Computed values

Q: What does rSCAN give for V₂Ir₃Zn intermetallic (P4/mmm, no. 123) (P = 3 GPa)?
A: The density of states within about 0.2 eV of the Fermi level is 0.856 states/eV per atom.

When unstrained HgSe (F-43m) is measured, the band gap is 0.0 eV (zero-gap material).
Task: estimate the DD-r2SCANH result for mercury selenide (HgSe) (P3₂21, no. 154) (under uniaxial strain of +2.4% in the [11̄00] direction, other dimensions fixed).
Answer: computed smallest direct gap 2.283 eV

Task: estimate the vdW-DF2 result for C₂H₁₀N₂Te₅ (P2₁2₁2, no. 18) (remark: doubtful: it includes the strain energy of another functional's geometry).
Answer: formation energy 0.15 eV per atom

Q: What does r2SCAN meta-GGA give for lanthanum nickel gallium silicide (LaNiGaSi) (Cmcm, no. 63)?
A: The lowest optical phonon at the zone centre (negative if imaginary) is 78.44 cm⁻¹.

Task: estimate the DFT-LDA result for TaMo7 (P4/mmm) (-1.6% uniaxial strain along [110]).
Answer: computed band gap 0.00 eV

Task: estimate the DFT (PBEsol) result for uranium platinum phosphide (UPt₂P₂) (P4/nmm, no. 129).
Answer: formation energy -0.62 eV per atom

Task: estimate the MACE-MPA-0 (machine-learned potential) result for RuNi8 (I4/mmm) (remark: without LO-TO splitting).
Answer: highest zone-center phonon frequency 244 cm⁻¹

Task: estimate the PET-MAD-S 1.6 (machine-learned potential) result for NaSr₃Pd intermetallic (I4mm, no. 107) (remark: without LO-TO splitting).
Answer: highest zone-center phonon frequency 150 cm⁻¹